Relaxed structures from a DFT study of these cases:
- an O vacancy with added N near the interface of orthorhombic Hf0.5Zr0.5O2(100) on amorphous SiO2
- an O vacancy near the interface of orthorhombic Hf0.5Zr0.5O2(100) on amorphous SiO2

They can include metastable forms and reference structures, such as a clean host or a free molecule. Learned potentials proposed many of the starting structures, and made any amorphous part.

A periodic cell (Hf25NO173Si37Zr25, charge +5), relaxed in HSE06:
261
Lattice="11.3069 0 0 0.0483 11.343 0 0 0 25.8547" pbc="T T T"
O 2.829 5.976 0.117
O 11.197 10.232 0.058
O 6.747 0.993 0.161
O 9.303 1.785 0.234
O 4.93 7.637 0.186
O 7.251 8.793 0.244
O 0.306 6.701 0.29
O 4.874 4.044 0.442
O 2.456 10.895 0.378
Zr 2.457 1.785 0.889
Zr 9.123 4.024 0.891
Hf 1.073 4.897 0.884
Hf 3.535 9.23 0.986
Zr 11.287 8.528 1.132
Zr 4.632 5.815 1.177
Hf 5.945 2.698 1.343
Hf 8.222 7.324 1.35
Zr 6.84 10.633 1.256
Hf 10.471 0.543 1.419
O 4.264 1.528 1.796
O 10.916 3.631 1.845
O 8.802 10.675 1.767
O 6.57 6.123 1.851
O 1.84 8.405 1.891
O 2.051 3.344 2.436
O 7.725 3.25 2.426
O 5.353 10.057 2.437
O 0.941 1.025 2.498
O 9.918 7.855 2.517
O 3.302 5.536 2.639
O 8.899 5.533 2.562
O 4.169 7.885 2.611
O 11.04 10.16 2.701
O 6.524 0.959 2.752
O 0.745 6.066 2.929
O 7.505 8.609 2.952
O 9.818 1.555 3.133
O 5.347 3.877 3.063
O 3.027 10.68 3.094
Zr 2.438 7.268 3.537
Zr 4.613 0.448 3.575
Zr 0.296 2.767 3.57
Zr 7.069 5.025 3.576
Zr 9.27 9.616 3.657
Hf 3.462 3.995 3.946
Hf 10.324 6.221 3.942
Hf 5.651 8.539 3.904
Hf 7.986 1.734 3.999
Hf 1.259 10.819 3.975
O 3.519 1.903 4.514
O 5.863 6.472 4.461
O 1.276 8.725 4.516
O 10.388 4.161 4.55
O 8.158 11.033 4.574
O 9.623 8.012 5.008
O 0.533 1.222 5.126
O 7.36 3.475 5.077
O 2.792 5.74 5.082
O 5.093 10.288 5.057
O 1.7 3.484 5.203
O 8.492 5.737 5.167
O 3.965 8.024 5.223
O 6.231 1.216 5.346
O 10.722 10.313 5.331
O 7.009 8.769 5.636
O 4.716 4.174 5.714
O 0.187 6.449 5.723
O 2.459 11.021 5.775
O 9.21 1.925 5.852
Zr 2.345 1.737 6.237
Zr 9.156 4.003 6.22
Zr 4.63 6.264 6.159
Zr 0.11 8.55 6.217
Zr 6.902 10.808 6.225
Hf 8.171 7.342 6.459
Hf 3.68 9.619 6.55
Hf 5.925 2.809 6.604
Hf 1.413 5.063 6.556
Hf 10.414 0.524 6.651
O 6.467 6.158 7.086
O 1.952 8.486 7.128
O 4.196 1.657 7.212
O 10.963 3.926 7.255
O 8.677 10.795 7.313
O 3.189 5.603 7.637
O 9.905 7.93 7.605
O 5.459 10.157 7.693
O 0.856 1.093 7.786
O 2.045 3.341 7.848
O 7.698 3.368 7.761
O 8.85 5.615 7.786
O 4.329 7.904 7.794
O 11.071 10.165 7.945
O 6.574 1.093 8.017
O 7.558 8.395 8.21
O 0.828 6.234 8.342
O 5.354 3.914 8.378
O 3.102 10.72 8.395
O 9.813 1.692 8.693
Zr 7.009 5.176 8.813
Zr 2.546 7.395 8.756
Zr 4.759 0.559 8.887
Zr 0.217 2.865 8.908
Zr 9.188 9.605 8.875
Hf 3.528 4.033 9.133
Hf 10.266 6.34 9.065
Hf 5.771 8.57 9.123
Hf 1.259 10.859 9.219
Hf 7.877 1.954 9.375
O 5.702 6.516 9.67
O 3.623 1.984 9.837
O 1.429 8.818 9.756
O 10.551 4.399 9.98
O 9.761 8.053 10.132
O 2.82 5.766 10.176
O 8.476 5.949 10.348
O 8.415 0.027 10.381
O 1.76 3.464 10.447
O 7.298 3.704 10.447
O 5.197 10.257 10.375
O 3.922 8.071 10.461
O 7.41 9.133 10.502
O 10.854 10.323 10.509
O 0.568 1.288 10.57
O 6.176 1.316 10.589
O 4.658 4.267 11.026
O 0.137 6.617 11.035
O 2.626 11.131 11.019
O 9.118 2.357 11.339
Hf 10.082 0.643 11.431
Zr 4.502 6.295 11.422
Zr 0.235 8.593 11.411
Zr 2.507 1.748 11.463
Hf 1.289 5.122 11.47
Zr 9.075 4.373 11.579
Hf 8.32 7.655 11.609
Zr 6.715 10.839 11.585
Hf 3.577 9.511 11.866
O 6.444 6.712 12.025
Hf 5.966 3.057 12.116
O 11.024 4.143 12.542
O 1.824 8.937 12.474
O 4.228 1.783 12.648
O 2.474 6.222 12.739
O 9.763 8.696 12.653
O 8.902 6.091 12.952
O 7.055 8.938 12.972
O 4.887 10.647 13.005
O 6.55 1.136 13.132
O 4.552 7.88 13.066
O 2.097 3.64 13.228
O 7.491 4.146 13.165
O 9.85 11.163 13.195
Si 6.131 7.67 13.363
O 2.137 0.733 13.554
O 4.87 4.02 13.566
Si 5.049 0.77 13.699
Si 0.544 3.906 13.921
N 1.545 11.134 13.936
Si 9.821 9.723 13.957
Si 7.867 5.495 14.108
Si 3.482 3.917 14.332
Si 2.124 6.272 14.374
O 0.729 5.401 14.522
O 6.719 6.637 14.475
O 11.299 2.605 14.612
O 11.213 9.213 14.599
O 2.258 10.361 14.706
O 3.251 5.355 15.04
O 2.018 7.701 15.075
O 8.689 9.592 15.076
O 4.829 0.953 15.279
O 3.072 2.742 15.346
Si 1.291 9.09 15.376
O 8.639 5.2 15.475
O 0.181 0.394 16.065
Si 11.055 1.946 16.097
Si 4.202 2.089 16.324
O 9.485 1.985 16.406
O 5.194 3.349 16.535
O 9.431 7.513 16.454
Si 8.826 9.013 16.614
Si 9.333 5.93 16.791
O 1.159 9.495 16.909
O 10.738 5.176 17.049
O 0.598 2.864 17.104
O 9.921 9.957 17.342
Si 0.065 10.662 17.298
O 7.39 9.07 17.352
O 7.55 3.241 17.482
O 3.666 1.578 17.754
Si 8.791 2.318 17.844
Si 6.076 3.719 17.857
Si 11.149 3.954 18.059
O 8.573 5.745 18.169
O 6.065 5.282 18.265
O 0.274 0.194 18.611
O 8.374 0.954 18.558
O 9.869 3.184 18.687
Si 6.813 8.96 18.896
O 5.54 2.787 19.046
Si 7.301 5.942 19.128
O 0.815 4.411 19.217
O 5.208 8.998 19.157
Si 4.197 1.931 19.294
O 7.247 7.509 19.435
O 1.243 6.957 19.659
O 7.457 10.163 19.738
Si 8.311 0.128 19.948
O 0.484 9.428 19.93
O 4.576 0.572 20.043
Si 11.35 10.951 20.112
O 3.248 2.756 20.321
Si 1.195 5.488 20.332
O 9.8 11.001 20.444
O 7.474 5.129 20.5
O 2.93 8.802 20.538
Si 1.406 8.289 20.559
Si 4.531 8.815 20.637
O 2.65 5.192 20.932
O 7.771 1.126 21.066
O 0.795 0.439 21.205
O 5.077 4.381 21.223
Si 3.553 3.96 21.401
O 5.066 7.471 21.36
Si 4.596 0.212 21.633
O 0.167 5.505 21.588
O 5 9.993 21.647
Si 6.561 4.668 21.753
O 0.817 7.994 22.044
O 3.162 0.458 22.279
Si 7.127 1.727 22.385
O 7.17 3.33 22.39
O 5.633 1.124 22.474
Si 1.607 0.642 22.563
Si 0.348 6.612 22.759
O 6.449 5.834 22.868
Si 5.401 7.06 22.88
O 3.317 3.66 22.987
O 1.328 2.104 23.197
O 10.312 6.655 23.649
O 7.997 1.331 23.714
O 4.049 6.694 23.675
O 6.115 8.277 23.707
O 1.229 10.882 23.687
O 1.543 6.266 23.787
Si 2.492 2.82 24.088
Si 2.754 6.929 24.621
O 3.313 1.714 24.937
Si 7.92 1.818 25.223
Si 10.16 6.362 25.234
O 2.59 8.445 25.181
Si 5.875 8.672 25.221
Si 1.144 11.06 25.261
O 1.878 3.533 25.476
O 10.671 4.71 25.508
O 7.442 3.316 25.644
O 5.205 10.08 25.672
O 0.606 1.178 25.822
O 8.633 5.813 25.818
O 9.667 7.916 25.83

A periodic cell (Hf25NO173Si37Zr25, charge +4, net moment 1 μB), relaxed in HSE06:
261
Lattice="11.3069 0 0 0.0483 11.343 0 0 0 25.8547" pbc="T T T"
O 9.669 7.931 0.002
O 2.849 5.967 0.141
O 11.196 10.225 0.058
O 6.745 1.001 0.182
O 4.942 7.621 0.206
O 9.305 1.812 0.278
O 0.313 6.716 0.318
O 7.254 8.797 0.253
O 4.878 4.056 0.441
O 2.447 10.883 0.382
Zr 2.435 1.78 0.92
Zr 9.119 4.047 0.917
Hf 1.077 4.904 0.901
Hf 3.54 9.228 0.999
Zr 4.635 5.806 1.226
Zr 11.281 8.54 1.164
Zr 6.832 10.632 1.273
Hf 10.466 0.544 1.432
Hf 5.93 2.708 1.36
Hf 8.218 7.335 1.371
O 4.25 1.542 1.808
O 8.795 10.682 1.773
O 10.912 3.648 1.854
O 6.574 6.136 1.868
O 1.841 8.412 1.894
O 2.035 3.346 2.446
O 7.707 3.262 2.44
O 5.328 10.058 2.435
O 0.928 1.031 2.499
O 9.903 7.865 2.539
O 8.891 5.543 2.572
O 4.157 7.881 2.629
O 3.262 5.539 2.653
O 11.029 10.168 2.714
O 6.506 0.963 2.764
O 0.727 6.084 2.943
O 7.487 8.631 2.959
O 9.807 1.562 3.137
O 5.321 3.918 3.053
O 3.009 10.695 3.104
Zr 4.596 0.455 3.594
Zr 0.276 2.774 3.59
Zr 7.059 5.037 3.6
Zr 2.419 7.277 3.559
Zr 9.259 9.626 3.683
Hf 5.637 8.545 3.922
Hf 7.972 1.742 4.012
Hf 3.439 4.006 3.969
Hf 10.309 6.233 3.965
Hf 1.245 10.825 3.998
O 3.508 1.916 4.519
O 10.358 4.169 4.545
O 5.842 6.48 4.469
O 1.254 8.731 4.523
O 8.136 11.039 4.574
O 9.596 8.022 5.025
O 0.517 1.227 5.121
O 7.333 3.483 5.079
O 2.773 5.753 5.099
O 5.073 10.293 5.06
O 1.684 3.493 5.213
O 8.471 5.75 5.179
O 3.952 8.032 5.243
O 10.713 10.314 5.345
O 6.215 1.222 5.353
O 6.985 8.774 5.647
O 4.697 4.186 5.721
O 0.172 6.458 5.728
O 9.186 1.933 5.842
O 2.448 11.027 5.787
Zr 9.13 4.009 6.234
Zr 4.606 6.277 6.187
Zr 0.086 8.553 6.245
Zr 6.88 10.812 6.241
Zr 2.324 1.743 6.259
Hf 8.142 7.353 6.491
Hf 5.889 2.811 6.617
Hf 1.396 5.075 6.582
Hf 3.658 9.623 6.574
Hf 10.383 0.532 6.671
O 6.438 6.172 7.094
O 1.937 8.491 7.126
O 4.172 1.655 7.212
O 10.955 3.93 7.222
O 8.657 10.775 7.288
O 9.877 7.917 7.608
O 3.178 5.611 7.659
O 5.429 10.17 7.694
O 0.843 1.081 7.765
O 7.66 3.379 7.753
O 8.807 5.617 7.782
O 4.306 7.928 7.834
O 2.028 3.344 7.865
O 6.551 1.097 8.021
O 11.022 10.175 7.971
O 0.804 6.226 8.342
O 7.516 8.427 8.252
O 5.317 3.92 8.394
O 3.08 10.719 8.437
O 9.789 1.695 8.613
Zr 6.969 5.193 8.835
Zr 2.532 7.418 8.8
Zr 4.763 0.54 8.908
Zr 0.191 2.853 8.895
Zr 9.132 9.606 8.902
Hf 10.237 6.314 9.063
Hf 3.499 4.052 9.166
Hf 5.712 8.613 9.206
Hf 1.228 10.818 9.237
Hf 7.865 1.973 9.358
O 5.691 6.548 9.689
O 1.329 8.777 9.691
O 3.603 1.96 9.848
O 10.385 4.317 9.878
O 9.716 8.027 10.133
O 8.406 0.011 10.209
O 2.775 5.793 10.186
O 8.429 5.94 10.341
O 7.247 3.718 10.45
O 5.249 10.347 10.365
O 0.547 1.256 10.479
O 1.718 3.476 10.464
O 3.93 8.138 10.543
O 6.194 1.351 10.639
O 7.374 9.117 10.618
O 10.841 10.283 10.568
O 0.06 6.48 11.025
O 4.586 4.265 11.057
O 2.531 11.043 11.151
O 9.044 2.298 11.273
Hf 10.021 0.601 11.381
Zr 2.485 1.692 11.428
Zr 4.463 6.356 11.445
Zr 0.177 8.493 11.392
Zr 9.035 4.336 11.526
Hf 1.331 5.112 11.541
Zr 6.746 10.89 11.618
Hf 8.273 7.594 11.653
O 6.412 6.582 12.087
Hf 5.915 3.067 12.153
O 1.828 8.441 12.308
Hf 3.47 9.523 12.252
O 10.974 3.977 12.438
O 9.802 8.476 12.719
O 4.025 1.592 12.755
O 2.671 6.054 12.753
O 8.878 5.972 12.946
O 9.256 10.957 12.925
O 7.167 8.71 13.132
O 5.144 10.608 13.052
O 6.478 1.288 13.183
O 7.459 4.047 13.194
O 4.585 7.817 13.176
O 1.987 3.555 13.287
N 0.275 0.749 13.355
O 1.392 0.894 13.504
Si 6.151 7.516 13.457
O 4.745 3.879 13.637
Si 5.046 0.74 13.765
Si 9.787 9.692 13.831
Si 0.42 3.932 13.865
Si 7.877 5.374 14.127
O 0.103 9.716 14.115
O 2.717 10.078 14.053
O 0.621 5.507 14.194
Si 2.095 6.265 14.311
Si 3.35 3.829 14.395
O 6.689 6.437 14.553
O 11.124 2.818 14.775
O 1.851 7.703 14.888
Si 1.558 9.308 14.855
O 3.03 5.247 15.131
O 8.901 9.545 15.138
O 4.823 0.919 15.349
O 2.971 2.631 15.403
O 8.731 5.13 15.461
O 0.183 0.496 15.984
Si 10.986 1.996 16.186
Si 4.144 2.04 16.367
O 1.424 9.673 16.42
O 9.419 1.939 16.491
O 9.567 7.449 16.463
O 5.071 3.36 16.572
Si 9.059 8.977 16.664
Si 9.382 5.878 16.781
O 10.766 5.112 17.104
Si 0.337 10.653 17.105
O 0.54 2.792 17.272
O 10.233 9.875 17.322
O 7.467 3.272 17.43
O 7.645 9.08 17.448
O 3.655 1.528 17.815
Si 8.673 2.335 17.876
Si 6 3.742 17.854
O 8.547 5.716 18.119
Si 11.084 3.913 18.17
O 6.027 5.304 18.277
O 0.707 0.029 18.478
O 8.152 1.005 18.592
O 9.749 3.186 18.745
Si 6.985 8.949 18.957
O 5.514 2.807 19.064
Si 7.307 5.913 19.115
O 5.37 9.027 19.18
Si 4.203 1.906 19.333
O 0.734 4.358 19.343
O 7.327 7.469 19.48
O 1.284 6.913 19.69
Si 8.41 0.147 19.94
O 7.663 10.098 19.854
O 0.498 9.362 19.983
Si 0.252 10.938 19.969
O 4.628 0.56 20.083
O 10.01 11.223 20.121
O 3.253 2.71 20.378
Si 1.194 5.463 20.395
O 7.477 5.069 20.47
O 3.009 8.782 20.455
Si 1.485 8.258 20.567
Si 4.613 8.804 20.619
O 2.653 5.145 20.97
O 0.962 0.384 21.134
O 7.959 1.036 21.18
O 5.088 4.343 21.258
Si 3.565 3.923 21.445
O 5.105 7.451 21.36
O 0.172 5.522 21.649
Si 4.659 0.186 21.668
Si 6.586 4.631 21.747
O 5.046 9.964 21.664
O 0.964 7.972 22.081
O 3.244 0.432 22.356
Si 7.216 1.694 22.415
O 7.223 3.297 22.367
O 5.725 1.085 22.48
Si 1.67 0.612 22.55
Si 0.401 6.63 22.807
O 6.488 5.81 22.851
Si 5.431 7.032 22.883
O 3.337 3.644 23.032
O 1.36 2.077 23.17
O 4.077 6.662 23.674
O 10.356 6.719 23.68
O 6.134 8.245 23.724
O 1.235 10.877 23.68
O 8.05 1.336 23.77
O 1.572 6.23 23.837
Si 2.487 2.8 24.111
Si 2.796 6.91 24.642
O 3.301 1.699 24.967
O 2.632 8.432 25.177
Si 5.879 8.657 25.234
Si 7.926 1.833 25.269
Si 10.171 6.385 25.257
Si 1.141 11.056 25.258
O 1.86 3.523 25.486
O 10.671 4.731 25.519
O 7.439 3.332 25.663
O 5.207 10.069 25.669
O 0.596 1.171 25.817
O 8.636 5.833 25.826

A periodic cell (Hf25NO173Si37Zr25, charge +4, net moment 1 μB), relaxed in HSE06:
261
Lattice="11.3069 0 0 0.0483 11.343 0 0 0 25.8547" pbc="T T T"
O 2.847 5.997 0.126
O 11.196 10.256 0.052
O 6.744 1.038 0.167
O 4.943 7.655 0.2
O 9.305 1.845 0.268
O 0.315 6.743 0.301
O 7.257 8.83 0.25
O 4.882 4.093 0.429
O 2.449 10.916 0.372
Zr 2.44 1.814 0.905
Zr 9.115 4.08 0.907
Hf 1.078 4.932 0.88
Hf 3.544 9.262 0.988
Zr 4.634 5.842 1.214
Zr 11.285 8.567 1.152
Hf 5.933 2.744 1.348
Zr 6.832 10.67 1.256
Hf 10.467 0.578 1.421
Hf 8.222 7.369 1.364
O 4.254 1.579 1.794
O 10.908 3.688 1.845
O 8.794 10.719 1.765
O 6.572 6.174 1.861
O 1.845 8.443 1.882
O 7.707 3.3 2.431
O 2.034 3.389 2.429
O 5.332 10.094 2.417
O 0.928 1.073 2.489
O 9.907 7.903 2.532
O 3.264 5.577 2.645
O 8.887 5.582 2.573
O 4.161 7.918 2.623
O 11.035 10.202 2.696
O 6.508 1.001 2.751
O 0.724 6.124 2.941
O 5.322 3.956 3.044
O 7.493 8.66 2.959
O 9.808 1.599 3.129
O 3.013 10.732 3.083
Zr 2.422 7.309 3.548
Zr 4.599 0.493 3.583
Zr 0.275 2.82 3.575
Zr 7.055 5.082 3.595
Zr 9.263 9.667 3.673
Hf 5.643 8.582 3.912
Hf 7.972 1.78 4
Hf 3.44 4.046 3.962
Hf 10.306 6.275 3.963
Hf 1.25 10.867 3.975
O 3.498 1.957 4.495
O 10.354 4.211 4.541
O 5.845 6.518 4.472
O 1.265 8.772 4.511
O 8.136 11.078 4.564
O 9.597 8.066 5.028
O 5.079 10.329 5.034
O 0.517 1.271 5.106
O 7.338 3.528 5.073
O 2.77 5.791 5.097
O 1.679 3.536 5.206
O 8.468 5.802 5.191
O 3.958 8.064 5.236
O 6.214 1.266 5.337
O 10.714 10.36 5.308
O 4.707 4.235 5.708
O 0.167 6.494 5.727
O 6.986 8.812 5.655
O 9.188 1.98 5.836
O 2.448 11.069 5.763
Zr 2.316 1.786 6.241
Zr 9.13 4.059 6.229
Zr 4.604 6.317 6.19
Zr 0.1 8.595 6.218
Zr 6.883 10.855 6.24
Hf 8.136 7.404 6.51
Hf 10.397 0.58 6.633
Hf 5.903 2.861 6.598
Hf 1.389 5.115 6.585
Hf 3.654 9.652 6.553
O 6.434 6.239 7.117
O 1.938 8.5 7.115
O 4.172 1.724 7.165
O 10.942 3.949 7.226
O 8.688 10.828 7.271
O 9.892 7.964 7.62
O 5.41 10.212 7.642
O 3.169 5.644 7.657
O 0.836 1.13 7.764
O 7.671 3.417 7.757
O 8.795 5.669 7.8
O 4.289 7.963 7.843
O 2.016 3.384 7.859
O 11.09 10.195 7.886
O 6.568 1.126 7.981
O 7.535 8.534 8.295
O 5.316 3.954 8.386
O 0.782 6.253 8.354
O 3.064 10.771 8.383
O 9.789 1.679 8.65
Zr 4.742 0.609 8.838
Zr 2.519 7.445 8.8
Zr 9.269 9.656 8.838
Zr 0.186 2.891 8.901
Zr 6.963 5.23 8.857
Hf 10.21 6.351 9.096
Hf 3.492 4.075 9.165
Hf 5.719 8.649 9.2
Hf 1.257 10.863 9.227
Hf 7.866 2.003 9.344
O 5.678 6.58 9.7
O 1.321 8.822 9.692
O 3.554 1.98 9.81
O 10.369 4.346 9.875
O 2.769 5.819 10.188
O 9.635 8.071 10.158
O 5.186 10.428 10.233
O 8.396 11.315 10.305
O 7.252 3.739 10.44
O 8.416 5.962 10.381
O 10.776 10.318 10.425
O 0.541 1.27 10.514
O 1.698 3.512 10.465
O 6.14 1.421 10.559
O 3.903 8.172 10.587
O 7.113 9.037 10.806
O 4.576 4.263 11.05
O 0.037 6.525 11.026
O 2.539 11.037 11.147
O 9.037 2.307 11.261
Hf 10.029 0.617 11.365
Zr 2.47 1.719 11.439
Zr 0.117 8.538 11.358
Zr 9.033 4.353 11.545
Hf 1.326 5.157 11.548
Zr 4.463 6.373 11.451
Zr 6.609 10.944 11.507
Hf 8.222 7.615 11.755
Hf 5.922 3.068 12.118
O 6.383 6.49 12.139
Hf 3.391 9.472 12.292
O 10.991 4.032 12.44
O 1.726 8.437 12.352
O 4.026 1.562 12.738
O 9.763 8.666 12.687
O 2.672 6.06 12.776
O 8.854 5.972 12.994
O 5.09 10.563 13.017
O 6.473 1.218 13.1
O 9.848 11.145 13.14
O 7.5 3.984 13.185
O 4.573 7.774 13.204
O 2.024 3.559 13.259
O 7.208 8.514 13.348
O 1.404 1.051 13.424
N 1.037 11.319 13.407
Si 6.115 7.382 13.543
O 4.784 3.814 13.623
Si 5.045 0.698 13.735
Si 0.453 3.904 13.861
Si 9.94 9.716 13.962
O 2.661 9.999 14.143
Si 7.864 5.303 14.157
O 0.675 5.465 14.265
Si 3.384 3.76 14.373
Si 2.161 6.202 14.368
O 0.084 9.262 14.495
O 6.59 6.242 14.608
O 11.137 2.748 14.702
O 3.11 5.164 15.133
O 2.066 7.606 15.063
Si 1.613 9.166 15.069
O 8.879 9.652 15.148
O 4.864 0.868 15.323
O 3.008 2.558 15.374
O 8.742 5.078 15.476
O 0.225 0.432 15.961
Si 11.025 1.943 16.123
Si 4.181 1.987 16.35
O 9.489 7.449 16.418
O 9.461 1.883 16.455
O 5.116 3.298 16.555
Si 9.042 8.998 16.643
O 1.534 9.662 16.603
Si 9.389 5.876 16.771
O 10.794 5.139 17.083
Si 0.35 10.636 17.141
O 0.571 2.801 17.179
O 10.259 9.826 17.324
O 7.506 3.201 17.427
O 7.635 9.117 17.442
O 3.683 1.488 17.801
Si 8.735 2.282 17.849
Si 6.043 3.687 17.838
Si 11.124 3.906 18.107
O 8.585 5.687 18.127
O 6.067 5.252 18.251
O 0.597 0.115 18.493
O 8.259 0.945 18.585
O 9.806 3.16 18.694
Si 6.979 8.947 18.943
O 5.543 2.768 19.056
Si 7.326 5.893 19.097
O 5.365 9.026 19.177
Si 4.221 1.884 19.321
O 0.762 4.346 19.298
O 7.319 7.455 19.428
O 1.277 6.907 19.66
O 0.568 9.388 19.909
O 7.643 10.084 19.867
Si 8.422 0.114 19.961
Si 0.238 10.947 19.986
O 4.628 0.543 20.087
O 9.995 11.129 20.251
O 3.27 2.708 20.352
Si 1.196 5.453 20.36
O 7.49 5.082 20.474
Si 1.491 8.252 20.532
O 3.025 8.741 20.466
Si 4.625 8.794 20.62
O 2.658 5.146 20.938
O 0.972 0.397 21.131
O 7.935 1.053 21.152
O 5.095 4.355 21.228
Si 3.573 3.928 21.413
O 5.144 7.448 21.355
O 0.183 5.516 21.626
Si 4.66 0.178 21.673
Si 6.587 4.638 21.739
O 5.038 9.955 21.674
O 0.921 7.987 22.034
O 3.248 0.442 22.361
Si 7.212 1.698 22.404
O 7.211 3.3 22.361
Si 1.674 0.628 22.546
O 5.728 1.075 22.486
Si 0.393 6.639 22.775
O 6.484 5.801 22.861
Si 5.447 7.038 22.884
O 3.345 3.658 23.005
O 1.365 2.095 23.161
O 4.082 6.692 23.668
O 10.353 6.726 23.66
O 6.157 8.248 23.725
O 1.232 10.896 23.675
O 8.057 1.353 23.758
O 1.574 6.271 23.809
Si 2.495 2.825 24.092
Si 2.794 6.943 24.625
O 3.309 1.732 24.958
Si 10.171 6.411 25.241
O 2.632 8.464 25.167
Si 5.886 8.683 25.225
Si 7.929 1.864 25.252
Si 1.14 11.085 25.251
O 1.862 3.554 25.465
O 10.669 4.758 25.507
O 7.443 3.364 25.648
O 5.213 10.098 25.649
O 0.598 1.202 25.808
O 8.636 5.864 25.821
O 9.673 7.959 25.842
